First-principles data

In3Sb2As (space group I4/mmm)
functional: r²SCAN
formation energy: -0.1 eV per atom

monoclinic C16H24I4CuN2 (space group C2, No. 5)
functional: DFT-LDA
remark: doubtful: it includes the strain energy of another functional's geometry
formation energy: -0.3 eV per atom

VSi2C3 (space group Cmc21), Cmc21 order with 56% unlike pairs
functional: r²SCAN
formation energy: -0.1 eV per atom

orthorhombic Sn3Si6C (space group Imm2, No. 44)
functional: PET-OMAD-S (machine-learned potential)
formation energy: 0.3 eV per atom